crystal & space group & theory & energy of mixing from Cs2PtCl6 and Rb2PtCl6 in the Fm-3m structure [meV/atom] \\
\hline
PtRbCsCl6 & F-43m, no. 216 & PBE & 2.428 \\